DFT results

crystal, system, method, remark, result
MoO2(HBr)(NH2)Br* → MoO2(NH2)Br* + HBr* on the Mo/N-terminated β-Mo2N(001) surface, -, RPBE//rev-vdW-DF2, the program warned about an electronic state; no saddle was found on the path; the top lies below the separated reactants or products, "barrier along the proposed path, relative to the adsorbed reactant -0.03 eV"
*Co(CH2CHCH2)(CO)3 decomposition to *Co(CH2CHCH2)(CO)2 + *CO over the Si-terminated (111) facet of CoSi2 already covered by 6.1 I adatoms per nm², cell cross-section 1.49 nm^2, RPBE//rev-vdW-DF2, "the barrier may be far too high, as the path may not begin at the reactant's lowest pose; the layer rearranges into a higher form than its reference, and a lower one may exist; the search may have missed a lower arrangement of the layer; no saddle was found on the path; the reactant is unbound in this method, so this means little", "barrier along the proposed path, relative to the adsorbed reactant 1.92 eV"
elementary step *SiI2N(CH3)2 → *SiIN(CH3)2 + *I on tetragonal-phase MoSi2(110) with mixed Mo/Si termination, -, RPBE//rev-vdW-DF2, an adsorbate has partly split; no saddle was found on the path; the top lies below the separated reactants or products, "barrier along the proposed path, relative to the adsorbed reactant 0.01 eV"
the reaction Rh(CH2CHCHCH2)(Cp)* → Rh(Cp)* + CH2CHCHCH2* on Rh(111) precovered with 12.7 H per nm², 1.57 nm² cell, optB88-vdW//rev-vdW-DF2, "the same calculation in rev-vdW-DF2 missed its lab check on clean surfaces' barriers; an adsorbate's ring lies on the surface, and has nearly left its metal; an adsorbed state may be short-lived; no saddle was found on the path", "barrier along the proposed path, relative to the adsorbed reactant 1.48 eV"
reaction Si2H6* → 2 SiH3* on Ni/Si-terminated NiSi(111) precovered with 1.9 (EtCp) per nm², cell cross-section 1.54 nm^2, rev-vdW-DF2, "this method missed its lab check on clean surfaces' barriers; the barrier may be far too high, as the top wasn't joined to the reactant; no saddle, as the path falls straight to the products", "barrier along the proposed path, relative to the adsorbed reactant 0.45 eV; proposed-path peak energy vs. separately adsorbed products 1.83 eV"
reaction Ti(N(CH3)2)3(Cp)* → Ti(cyclo[CCHCHCHCH])(N(CH3)2)3* + H* on Si-terminated C54-TiSi2(111) precovered with 3.3 N(CH3)2 per nm², cell cross-section 1.82 nm^2, RPBE//rev-vdW-DF2, "the barrier may be far too high, as the top wasn't joined to the reactant; no saddle, as the path falls straight to the products; the reactant is unbound in this method, so this means little", "barrier along the proposed path, relative to the adsorbed reactant 2.49 eV"
the reaction Al(C2H5)I* → Al(C2H5)* + I* on Al-terminated D023-ZrAl3(110), -, r²SCAN+rVV10//rev-vdW-DF2, the same calculation in rev-vdW-DF2 missed its lab check; no saddle was found on the path, "barrier along the proposed path, relative to the adsorbed reactant 0.00 eV"
Al(CH3)3Cl(a) → Al(CH3)2Cl(a) + CH3(a) on the molybdenum (321) surface, -, RPBE//rev-vdW-DF2, "no saddle, as the path falls straight to the products; further bonds break past the saddle", "barrier along the proposed path, relative to the adsorbed reactant 0.09 eV"